At the GW (G₀W₀@HSE06) level, Rb₂SeBr₄I₂ [C2/m, no. 12] shows a calculated band gap E_g of 2.8 eV. At the HSE12+SOC level, MoNb₃C₂N₂ [P3m1, no. 156] shows a calculated band gap E_g of 0.0 eV.